DFT results

| formula | symmetry | case | method | cell volume per atom [Å³ per atom] |
|---|---|---|---|---|
| ZnAgBaO₃ | No. 36 | - | r2SCAN | 15.0 |
| Ni₂Gd₂O₅ | No. 155 | - | r2SCAN+U | 13.1 |
| Rh2GeS5 | P-1 | - | r2SCAN+rVV10 | 18.0 |
| VCrN | No. 129 | - | r2SCAN | 9.9 |
| Ta₃C | No. 166 | - | r2SCAN | 15.1 |
| NiO₂ (nickel(IV) oxide) | No. 205 | - | r2SCAN+U | 9.1 |
| V2RuAg | P4/nmm | no spin | r2SCAN | 14.3 |
| CoMg₂Se₃ | No. 31 | - | r2SCAN+rVV10 | 20.5 |